compound, symmetry, system, theory, remark, result
InGaZnO4 (IGZO), #10, "nitrogen–fluorine complex (N_O–F_i), ordered mixed crystal", PBE0, N_O–F_i(+1) can rearrange into a lower defect; the host may rearrange around N_O–F_i(+1); N_O–F_i(0) can rearrange into a lower defect; the host may rearrange around N_O–F_i(0); N_O–F_i can rearrange into a lower defect, E(+1/0) - E_VBM 2.23 eV
ordered Mg0.25Zn0.75Se, #215, aluminum at the magnesium position, r2SCAN with HSE06 band edges, -, E(+1/0) - E_VBM 2.61 eV; E_CBM - E(+1/0) 0.03 eV
Be2Si2As3P, C2, O on P's site, r2SCAN with HSE06 band edges, -, E(+1/0) - E_VBM 0.56 eV; E_CBM - E(+1/0) 1.04 eV; E(0/-1) - E_VBM 1.07 eV; E_CBM - E(0/-1) 0.53 eV
monoclinic hafnia, #14, carbon–fluorine complex (C_O–F_O), HSE06, C_O–F_O(+5) may not be converged, E(+5/+4) - E_VBM 2.17 eV; E_CBM - E(+5/+4) 3.52 eV
Sr3Ta6Si4O26, #189, interstitial hydrogen, HSE06, -, E(+1/-1) - E_VBM 4.41 eV; E_CBM - E(+1/-1) 0.30 eV
Sb2S6O21, #2, "nitrogen at the oxygen position, Wyckoff position 2i (0.38, 0.09, 0.09)", HSE06, -, E(+1/0) - E_VBM 0.61 eV; E_CBM - E(+1/0) 5.37 eV; E(0/-1) - E_VBM 1.30 eV; E_CBM - E(0/-1) 4.68 eV
Ba3Si2B6O16, #2, aluminum at the silicon position, HSE06, further charges may be stable, E(0/-1) - E_VBM 0.74 eV; E_CBM - E(0/-1) 6.64 eV
orthorhombic barium orthosilicate, #62, missing silicon atom, HSE06, further charges may be stable, E(+3/+2) - E_VBM 0.44 eV; E_CBM - E(+3/+2) 5.98 eV; E(+2/+1) - E_VBM 1.73 eV; E_CBM - E(+2/+1) 4.69 eV; E(+1/0) - E_VBM 1.97 eV; E_CBM - E(+1/0) 4.45 eV
argutite (germania), -, silicon at the germanium position, r2SCAN with HSE06 band edges, -, E(+1/0) - E_VBM 0.22 eV; E_CBM - E(+1/0) 3.51 eV
Zn3BeO4, #31, "chlorine at the oxygen position, Wyckoff position 4b at (0.22, 0.68, 0.6)", HSE06, -, E(+1/0) - E_VBM 3.43 eV; E_CBM - E(+1/0) 0.06 eV
GeSeS, #14, missing selenium atom, r2SCAN+rVV10 with HSE06 band edges, -, E(+2/0) - E_VBM 0.52 eV; E_CBM - E(+2/0) 2.09 eV; E(0/-1) - E_VBM 1.90 eV; E_CBM - E(0/-1) 0.71 eV; E(-1/-2) - E_VBM 2.06 eV; E_CBM - E(-1/-2) 0.55 eV
ZnGaAsS, #160, missing arsenic atom, HSE06, further charges may be stable, E(+3/+1) - E_VBM 0.07 eV; E_CBM - E(+3/+1) 1.85 eV; E(+1/-1) - E_VBM 0.89 eV; E_CBM - E(+1/-1) 1.03 eV; E(-1/-2) - E_VBM 1.87 eV; E_CBM - E(-1/-2) 0.05 eV